{"compound": "RaMgCr2O8", "space_group": "P-3m1", "method": "r2SCAN", "calculated E_g [eV]": 2.88}
{"compound": "CaLaFeVO6", "space_group": "P1", "method": "HSE06", "calculated E_g [eV]": 2.63}
{"compound": "CsSrYCl₆", "space_group": "P312", "method": "HSE06", "calculated E_g [eV]": 6.88}
{"compound": "PtN2", "space_group": "Pa-3", "method": "HSE06", "calculated E_g [eV]": 2.45}
{"compound": "MgZn3Ga2", "space_group": "Immm", "method": "r2SCAN", "calculated E_g [eV]": 0.00}
{"compound": "Al₄Sb₃As", "space_group": "P4̄3m", "method": "r2SCAN+rVV10", "calculated E_g [eV]": 1.14}
{"compound": "Co-1212 (Sr₂YCu₂CoO₇)", "method": "HSE06", "calculated E_g [eV]": 2.82}
{"compound": "C₃₀H₂₀Co₂N₆O₈", "space_group": "P1̄", "method": "HSE06", "calculated E_g [eV]": 3.24}
{"compound": "lanthanum scandium gallium garnet", "space_group": "Ia3̄d", "method": "HSE06", "calculated E_g [eV]": 5.02}
{"compound": "Sr2Ru2GeSi", "space_group": "P4mm", "method": "HSE06", "calculated E_g [eV]": 0.00}
{"compound": "Cs₂Ge₃Cl₈", "space_group": "C2/m", "method": "HSE06", "calculated E_g [eV]": 3.69}
{"compound": "Ho₂Si₂O₇", "space_group": "Pnma", "method": "HSE06", "remark": "4f levels left out", "calculated E_g [eV]": 6.94}
{"compound": "AgMnZrS4", "space_group": "Imma", "method": "HSE06", "calculated E_g [eV]": 0.61}
{"compound": "Ag₂SbAsS₄", "space_group": "Imma", "method": "HSE06", "calculated E_g [eV]": 0.32}
{"compound": "LiScSi2O6", "space_group": "C2/c", "method": "HSE06", "calculated E_g [eV]": 7.08}
{"compound": "Am2Ge2O7", "space_group": "Fd-3m", "method": "r2SCAN", "calculated E_g [eV]": 0.39}